First-principles data

the Ni-Pt-Cu compound Ni₇PtCu (No. 42) was studied in SOGGA (remark: doubtful: it includes the strain energy of another functional's geometry), where its Ni₈Cu–Pt₈Cu mixing energy (I4/mmm endmembers as reference) equals -17.43 meV/atom.
Within OFR2, Mg2Cd3STe4 (Imm2) is found to have a theoretical VBM–CBM gap of 1.14 eV.
Within HSE06, a (11-20) slab of Nb-Au compound NbAu₂ (No. 191) (9.2 Å thick) is found to have a theoretical VBM–CBM gap of 0.00 eV.
Within r²SCAN, the (010) surface of PbHfO3 (P21/m) (10.3 Å film) is found to have a surface energy γ of 0.84 J/m².
Zr_Y in Y₄ScSe₄ (yttrium scandium selenide) (No. 87) (1 out of 16) was studied in r²SCAN, where its unit-cell parameter a equals 8.814 Å, its lattice constant c equals 5.698 Å, its average distance from the impurity site to the 5 nearest atoms equals 2.920 Å and its change in average atomic volume equals -0.669 %.
Within r²SCAN, Pt_Cd in zinc blende CdS (1 out of 16) is found to have a total spin moment ms of the cell of 1.998 μB and a largest atomic spin magnetic moment of 0.967 μB.
Within MACE-MPA-0+D3(BJ) (machine-learned potential), Be_B (site 2 of 4) in B₃P₂As (No. 25) (1 out of 12) is found to have a substitution energy E_sub of 0.77 eV.
Within optB88-vdW, PdNiGe (P4/nmm) is found to have a density of states within about 0.4 eV of the Fermi energy of 0.230 states/eV per atom.
Hf₁₅Te₁₀Br₂ (No. 8) (near pair) was studied in HSE06, where its density of states within about 0.4 eV of the Fermi energy equals 0.412 states/eV per atom.
V_Si× (site 2 of 2) in Mg₃Y₂Si₃N₈ (No. 6) (32-atom supercell) was studied in PBE0, where its theoretical largest energy gap near the Fermi level equals 0.739 eV, its theoretical energy gap between occupied and unoccupied states equals 0.000 eV, its total spin moment ms of the cell equals 4 μB and its largest atomic spin magnetic moment equals 0.658 μB.
Within r²SCAN+SOC, Cs₂BaCd₂Se₄ (cesium barium cadmium selenide) (No. 12) (remark: doubtful: it includes the strain energy of another functional's geometry) is found to have a formation energy per atom of -1.39 eV per atom.
A (11-20) slab of Ta₂WN₃ (tantalum tungsten nitride) (No. 187) (7.3 Å thick) was studied in PBEsol, where its density of states within about 0.2 eV of the Fermi energy equals 0.400 states/eV per atom.